DFT results

RPBE on r²SCAN geometries predicts that a Fe_{Zr} center in zirconium carbide in Fm-3m, cubic (rich limits from the elemental reference phases or the onset of spontaneous vacancy formation, neglecting secondary compound phases) (remark: not checked against measurements) has a solution energy of Fe under Zr-rich conditions, relative to bulk Fe of 3.81 eV and a solution energy of Fe under C-rich conditions, relative to bulk Fe of 2.93 eV. PBE0-D3(BJ)//ωB97X-D3(BJ) predicts that the homogeneous gas-phase protolytic reaction between WOF4 and HBr producing WOBrF3 and HF (remark: the same calculation in ωB97M-V missed its lab check on activation energies) has an enthalpy barrier at 298 K with respect to the free reactants on the singlet potential energy surface of 39.9 kJ mol⁻¹. HSE gives O on C's site near the interface of SiO2 on the polar faces of 4H-SiC (3.6 Å into the 4H-SiC from interface 2, the C face, (000-1), of 4H-SiC against SiO2, at a site bonded to 4 Si) (remark: one site in one model; this method missed its lab check) a defect level (+2/0) above EV of 4H-SiC of 1.47 eV, an E_CBM − ε(+2/0) in 4H-SiC of 1.66 eV, a (+2/0) charge transition level above the a-SiO2 VBM of 3.88 eV and a (+2/0) charge transition level below the CBM of amorphous SiO2 of 3.59 eV. rev-vdW-DF2 gives the band of the bend of OH bonded to Si (mixed with the Si-O stretch of OH bonded to Si; motion of the slab's own bonds; 2 modes per cell) at the reacting site before the step O-H* + SiMe3Cl → O-SiMe2Cl* + CH4 on hydroxylated (101) face of α-cristobalite SiO2 with 4.9 OH nm⁻² present as single silanols (simulation cell of 1.6 nm²) (remark: such values missed their lab check in r2SCAN+rVV10) an intensity-weighted average harmonic wavenumber of 977 1/cm.